Calculated properties

HfO2: monoclinic HfO2 with 1 C and 2 F added, structure 7cd82e by PBEsol -> energy change from the start -0.67 eV
SiO2: α-quartz with 1 N and 3 O added, in charge state −1, structure 4cde57 by PBEsol -> energy change from the start -7.78 eV